First-principles data

r2SCAN gives orthorhombic AlSc3Zr2 [Cmmm] a nearest neighbours (Sc–Sc) of 3.10 Å and a nearest neighbours (Zr–Al) of 3.11 Å.